First-principles data

## Ba4Au3Br [Cmmm, No. 65]
DFT-r2SCAN results
luminous transmittance T_lum for a 10 nm thin film: 84 %
spectral width of the hyperbolic regime: 0.00 eV
average interband ε₂ between 800 and 2500 nm: 26